Simulation summary

## Ti4Ag4C3 (R-3m, No. 166)
r²SCAN results
net moment: 0.00 μB/atom

## Lu3Au3Sb4 (I-43d, No. 220)
GGA-PBEsol results
net moment: 0.00 μB/atom